Y3CuO6 (No. 2) by r2SCAN+U → net moment 0.00 μB per atom
CaSmGa (11-24) surface (No. 194) by r2SCAN (remark: on (11−24)) → barrier to splitting gaseous NH3 in r2SCAN 0.00 eV
CdSnO3 (Pnma) by HSEsol → energy of formation -1.52 eV per atom
Ag2HgSiSe4 (0 0 1) surface (No. 121) by r2SCAN → ionization potential 5.07 eV